Task: estimate the r2SCAN+rVV10 result for Cu2TiTe3 in C2/m.
Answer: elongation of the Wulff shape 1.12, Wulff shape flatness 1.87, fraction of the Wulff shape covered by the predominant {hkl} family 43 %, weighted surface energy of the Wulff shape 0.45 J/m^2, energy of formation of a 5 nm nanocrystal -0.390 eV/atom and degree of sphericity of the equilibrium crystal habit 0.83

Task: estimate the r2SCAN+rVV10 result for ThCuPO in P4/nmm.
Answer: elongation of the Wulff shape 1, Wulff shape flatness 1.13, weighted surface energy of the Wulff shape 1.48 J/m^2, energy of formation of a 5 nm nanocrystal -2.026 eV/atom and degree of sphericity of the equilibrium crystal habit 0.91

Task: estimate the DFT (r2SCAN) result for cubic Co2NbSn.
Answer: elongation of the Wulff shape 1, Wulff shape flatness 1, weighted surface energy of the Wulff shape 1.736 J/m^2, energy of formation of a 5 nm nanocrystal 0.076 eV/atom and degree of sphericity of the equilibrium crystal habit 0.93

Task: estimate the DFT (r2SCAN) result for CrB-type ScGa.
Answer: elongation of the Wulff shape 1.08, Wulff shape flatness 1.181, fraction of the Wulff shape covered by the predominant {hkl} family 51 %, weighted surface energy of the Wulff shape 1.20 J/m^2, energy of formation of a 5 nm nanocrystal -0.482 eV/atom and degree of sphericity of the equilibrium crystal habit 0.89

Q: What does r2SCAN+rVV10 give for Th5BSb4 in I4/m?
A: The elongation of the Wulff shape is 1, the Wulff shape flatness is 1.091, the fraction of the Wulff shape covered by the predominant {hkl} family is 52 %, the weighted surface energy of the Wulff shape is 0.90 J/m^2, the energy of formation of a 5 nm nanocrystal is -0.623 eV/atom and the degree of sphericity of the equilibrium crystal habit is 0.83.

Task: estimate the r2SCAN+U result for Mn3Nb6O11 in P-3m1.
Answer: elongation of the Wulff shape 1, Wulff shape flatness 1.24 and weighted surface energy of the Wulff shape 1.48 J/m^2

Q: What does DFT (r2SCAN) give for La2SeF4 in R-3m?
A: The elongation of the Wulff shape is 1.13, the Wulff shape flatness is 1, the fraction of the Wulff shape covered by the predominant {hkl} family is 48 %, the weighted surface energy of the Wulff shape is 0.67 J/m^2, the energy of formation of a 5 nm nanocrystal is -3.934 eV/atom and the degree of sphericity of the equilibrium crystal habit is 0.92.

Task: estimate the DFT (r2SCAN) result for LaEu4O5 in I4/mmm.
Answer: elongation of the Wulff shape 1, Wulff shape flatness 1, weighted surface energy of the Wulff shape 0.715 J/m^2, energy of formation of a 5 nm nanocrystal -2.928 eV/atom and degree of sphericity of the equilibrium crystal habit 0.84